Within DFT-PBEsol, the (100) tetragonal FePt8 surface [I4/mmm] (8.3 Å thick layer) is found to have a work function of 5.4 eV.